AlScYN3 [No. 6] by SCAN => computed widest band gap in the vicinity of the Fermi level 1.056 eV, computed energy gap between occupied and unoccupied states 1.056 eV
(110)-oriented zinc-blende gallium(III) phosphide surface, 9.6 Å thin film by HSE06@PBE => computed lowest direct band-gap energy E_dir 2.377 eV; vs experimental value: bulk GaP (F-43m): smallest direct gap 2.74 eV (gap at the Γ point)
ordered CuIn0.25Ga0.75O2 [No. 10], substitutional zinc impurity at the copper site (Zn_Cu) (site 1 of 2), substitution level 1/8 by r2SCAN meta-GGA => energy of substitution 0.42 eV
ordered RbAuI2.5Cl0.5 [No. 8] by HSE06@PBE => computed Eg 1.05 eV
Sr2BaNa3P3 [No. 38] by r2SCAN+SOC => ΔH_mix relative to NaSrP (P-62m) and NaBaP (P-62m) 3.531 meV/atom
ordered MgSn0.5Si0.5O3 [No. 146] by DFT (PBE) (remark: doubtful) => hole effective mass (harmonic mean over directions) 2.352 m₀
FeB, (001) film, about 8 Å thick, with Co for the outermost Fe by DFT (PBEsol) => computed Eg 0.00 eV
(110)-oriented rock-salt lanthanum arsenide surface [No. 225], 11.0 Å thin film by r2SCAN meta-GGA => density of electronic states g(E) within roughly 0.2 eV on either side of the Fermi level 0.253 states/eV per atom
(110)-oriented TiSiGe surface [No. 22], 8.4 Å thin film by DFT (PBEsol) => surface energy per unit area 2.13 J m⁻²
β-Ga2O3 [C2/m], (110) surface, 6.0 Å film by DFT (PBE) => film thickness (nucleus to nucleus) 5.247 Å
(0001)-oriented ordered Sn0.5Ge0.5 surface [No. 166], 21.2 Å layer with hydrogen surface passivation by RPBE (remark: doubtful: it includes the strain energy of another functional's geometry) => surface formation energy with respect to the bulk and H2 molecules 0.327 J m⁻²
Ge4Si3 [Cm], neutral Ge-on-Si antisite (site 6 of 6), 42-atom cell, Ge-rich by RPBE (remark: doubtful: it includes the strain energy of another functional's geometry) => E_f 0.16 eV
Ga4InAlAs6 [No. 8] by r2SCAN meta-GGA => hole effective mass (harmonic mean over directions) 0.136 m₀, ΔH_mix relative to InGa2As3 (Imm2) and AlGa2As3 (Imm2) 3.204 meV/atom
Nb2CAl MAX phase [P63/mmc] by DFT (PBEsol) => density of electronic states g(E) within roughly 0.4 eV on either side of the Fermi level 0.356 states/eV per atom
(100)-oriented ordered Sn0.5Si0.5O2 surface [No. 113], 8.9 Å thin film by DFT (PBEsol) => surface energy per unit area 1.07 J m⁻²
ordered Si0.5Ge0.5 [No. 8], substitutional bismuth impurity at the germanium site (Bi_Ge) (site 3 of 6), substitution level 1/18 by DFT-LDA (remark: doubtful: it includes the strain energy of another functional's geometry) => energy of substitution 1.16 eV
ordered ZnS0.5Te0.5 [No. 160], neutral zinc on the tellurium site (Zn_Te), pure-element reservoirs, 28-atom supercell by PET-MAD-S 1.6 (machine-learned potential) => E_f 3.05 eV
(11-20)-oriented BeGeAs2 surface [No. 160], 7.6 Å thin film by PBE+rVV10L => ionisation energy 4.96 eV
platinum [No. 225], neutral hydrogen at an interstitial site (H_i), pure-element reservoirs, 27-atom supercell by DFT (PBEsol) => E_f 0.46 eV
zircon-type hafnium orthosilicate, neutral oxygen vacancy (V_O), pure-element reservoirs, 36-atom supercell by r2SCAN meta-GGA => E_f 6.19 eV
(11-20)-oriented gallium sesquisulfide surface [No. 148], 12.4 Å thin film by PET-OMat-S (machine-learned potential) (remark: doubtful: the cells may differ in a second way, such as a distortion that only some of them made, so their differences needn't come from the stated change) => surface energy per unit area -0.33 J m⁻²
(10-10)-oriented δ′-niobium mononitride surface, 7.8 Å thin film by DFT-LDA => electron work function 3.37 eV; vs experimental value: NbN (phase not stated): work function 3.92 eV
(111)-oriented fcc copper surface, 10.5 Å thin film by PBEsol+D3 => electron work function 4.58 eV; vs experimental value: work function 4.94 eV (fcc, single crystal, (111) face, photoemission)
In2MgSb [No. 8] by SevenNet-0 (machine-learned potential) (remark: without LO-TO splitting) => maximum zone-center phonon frequency (no LO-TO splitting) 185 cm⁻¹